Computed values

Calculations on gaseous SnH2 with ωB97M-V//PBE0-D3(BJ) yield a ground-state spin multiplicity of 1.
Calculations on CH3 on the (10-11) surface of ruthenium with RPBE//rev-vdW-DF2 (remark: the same calculation in rev-vdW-DF2 missed its lab check on binding energies) yield a harmonic free energy of adsorption at 10 Pa (200 °C) of -0.75 eV, a harmonic free energy of adsorption at 10 Pa (300 °C) of -0.50 eV and a harmonic free energy of adsorption at 10 Pa (400 °C) of -0.26 eV.
Calculations on an O atom (bonded to 2 In, 1 Ga and 1 Zn at 1.95 to 2.24 Å) in amorphous InGaZnO4 of low density (4.75 g/cm³) (defect-free, quenched sample 4) with r2SCAN with semicore states (remark: such values missed their lab check; a learned potential made the glass) yield a quadrupole coupling C_Q of ¹⁷O of 4.56 MHz.
With r²SCAN, we obtain for Pd incorporated on the Si sublattice in β-silicon nitride (P63/m, hexagonal) (charge-state-specific ground-state geometry) (remark: the spin is unsure; the supercell may bias an open shell's anisotropy; not checked against measurements) a slope of the formation energy with tensile biaxial strain in the (001) plane (charge 0) of -179 meV/%, a slope of the formation energy with tensile strain under uniaxial stress along [100] (charge 0, minimum over orientations) of -137 meV/% and a slope of the formation energy with tensile strain under uniaxial stress along [100] (charge 0, maximum over orientations) of 4 meV/%.
Calculations on layered hexagonal GaN doped with 16.7 cat% B, held flat (epitaxially strained to the (0001) plane of the wurtzite phase at +2% biaxial strain, single Ga40B8N48 SQS) with PBEsol (remark: the same calculation in HSE06 missed its lab check) yield a theoretical band gap (counting any defect levels) of 1.42 eV.
Calculations on Si-substituted HfO2 (monoclinic, P21/c) with a Si cation fraction of 18.8% (σ = 0, single SQS configuration, Hf26Si6O64) with HSE06 (remark: the monoclinic phase is strongly distorted) yield a mean static permittivity (at fixed strain) of 18.6, a lowest principal static permittivity (at fixed strain) of 15.8, a middle principal static permittivity (at fixed strain) of 18.6 and a highest principal static permittivity (at fixed strain) of 21.3.
With PBEsol, we obtain for titanium nitride (Fm-3m, cubic) (sheared along [110] on (001), cell otherwise free to relax) (remark: the same calculation in r2SCAN missed its lab check) an ideal shear strength (first peak of the true stress) of 36.3 GPa.
With r2SCAN + Landauer transport, we obtain for the Σ33 (714)[11-2] symmetric tilt grain boundary in CsCl-type IrAl (remark: this method missed its lab check on pure metals' clean boundaries; may not be converged) a specific resistance of 7.55 fΩ m², a mean electron reflection probability of 70.1 % and a Landauer conductance per area of 0.09296 ×10¹⁵ S/m².
Calculations on perovskite KNbO3 ((001) film at -1% biaxial strain, space group P4mm, pseudocubic axes a ≤ b, single domain at 0 K and fixed strain) with LDA (remark: the same calculation in r2SCAN+rVV10 missed its lab check; functionals give different space groups; the cell is polar, so this may be a frozen ferroelectric's response) yield a permittivity between fields of ±1 MV/cm (normal to the film) of 26.2, a polarization induced by 1 MV/cm (normal to the film, in the stiffer sense) of 2.11 μC/cm² and an energy density stored at 1 MV/cm (normal to the film, in the stiffer sense) of 1.04 J/cm³.
Calculations on Mo(CH3C(CH2)(CH3)N) adsorbed on Si-terminated hexagonal MoSi2(10-11) with rev-vdW-DF2 yield a shortest bond from adsorbate Mo to surface Si of 2.40 Å, a shortest bond from adsorbate Mo to surface Mo of 2.63 Å, a shortest bond from adsorbate N to surface Si of 1.80 Å, a Mo-C bond length within the adsorbate of 2.17 Å, a C-C bond length within the adsorbate of 1.53 Å and a Mo-N bond length within the adsorbate of 2.31 Å.
Calculations on Cu diffusion via vacancies in iridium (Fm-3m, cubic) (occupying the Ir lattice site, associated with a missing Ir atom) with optB86b-vdW on r2SCAN geometries (remark: the same calculation in r2SCAN missed its lab check on differences between solutes) yield an activation energy of diffusion with equilibrium vacancies of 4.04 eV and an activation energy of diffusion at a fixed vacancy concentration of 2.29 eV.
Calculations on the reaction C4H12NSi* + H2 → C4H13NSi + H* at a full inhibitor layer of bis(dimethylamino)dimethylsilane (bound by SiMe2(NMe2)2 + H* → SiC4H12N* + C2H7N; 2.0 per nm²) on amorphous TiO2 with 4.1 OH per 100 Å² of surface (lateral cell area: 1.46 nm²) with HSE06-D3(BJ)//r2SCAN+rVV10 (remark: r2SCAN+rVV10 missed its lab check on layers' densities and losses; one patch of a glass that a learned potential made) yield a reaction energy (from the separated reactants to the adsorbed products) of 0.79 eV, a reaction energy (from the separated reactants to the separated products) of 2.12 eV and a desorption energy of the gaseous product of 1.33 eV.
With HSE06, we obtain for a complex of Ge incorporated on the Al sublattice and H in an interstitial position in α-aluminum oxide (R-3c, rhombohedral) (charge-state-specific ground-state geometry) (remark: not checked against measurements) a change in formation energy at a hydrostatic volume change of -1.5% (charge 0) of 154 meV, a change in formation energy at a hydrostatic volume change of +1.5% (charge 0) of -156 meV, a change in formation energy at -2% biaxial strain in the (001) plane (charge 0) of 620 meV, a change in formation energy at +2% biaxial strain in the (001) plane (charge 0) of -613 meV, a change in formation energy at -1% strain under uniaxial stress along [100] (charge 0) of 105 meV and a change in formation energy at +1% strain under uniaxial stress along [100] (charge 0) of -112 meV.
With r2SCAN with semicore states, we obtain for an O atom (bonded to 1 In, 1 Ga and 1 Zn at 1.79 to 2.05 Å) in amorphous In-Ga-Zn oxide (In:Ga:Zn = 2:2:1) (defect-free, quenched sample 2) (remark: such values missed their lab check; a learned potential made the glass) a quadrupole coupling C_Q of ¹⁷O of 5.47 MHz.
With transition-state theory on PBEsol with r2SCAN+rVV10's prefactor, we obtain for a single W adatom at a close-packed step on vicinal Cu(100) (remark: the same calculation in r2SCAN+rVV10 missed its lab check on barriers; the adatom is metastable, as it's lower once it enters or rearranges the surface; functionals disagree on its spin) a rate per path of descending the step by a hop (25 °C) of 2.6e-12 s⁻¹, a rate per path of descending the step by a hop (100 °C) of 1.8e-07 s⁻¹, a rate per path of descending the step by a hop (250 °C) of 0.060 s⁻¹ and a rate per path of descending the step by a hop (400 °C) of 69 s⁻¹.
With r2SCAN on HSE06 geometries, we obtain for Si incorporated on the N sublattice in wurtzite aluminum nitride (charge 0, spin 1/2, about C1 symmetry, nucleus: Al with 3 N at 1.85 to 1.89 Å and 1 Si at 2.26 Å, 2.26 Å from the atom with the most spin) a quadrupole coupling eQVzz/h of ²⁷Al of 4.54 MHz and a net spin on the atom (in its Voronoi cell) of 0.106 electrons.